Computed values

rev-vdW-DF2 gives the Cl-transfer step from adsorbed Al(CH3)3Cl to the Ru(0001) surface, Al(CH3)3Cl* → Al(CH3)3* + Cl* (remark: the barrier may be far too high, as the path may not begin at the reactant's lowest pose; further bonds break past the saddle) an Al-Cl bond length in the transition state (breaking bond) of 2.91 Å, a magnitude of the imaginary frequency at the transition state in the rigid-slab approximation of 47 cm⁻¹, a Bader charge on the adsorbate in the transition state (net) of -0.48 e and a ΔZPE‡ (forward) of -0.04 eV.
(RPA+rSE)@PBEsol//r2SCAN+rVV10 gives the reaction N(surface) + 3 HCl(g) → 3 Cl(surface) + NH3(g) on β-Si3N4(10-10) (bare starting surface) after loss of 4.5 N/nm² and uptake of 3 Cl per N lost (1.32 nm² supercell) (remark: not checked against measurements; a rebuilt layer, which a real surface needn't reach) a ΔEr averaged over coverage from 0 to this value of -3.84 eV.